Computed values

Task: estimate the RPBE on rescaled r2SCAN geometries result for the W_Cu + C_i defect complex in copper (Cu) (Fm-3m) (supercell with 108 lattice sites) (remark: not checked against measurements).
Answer: binding energy (most stable structure identified, positive for attraction and negative for repulsion) 1.300 eV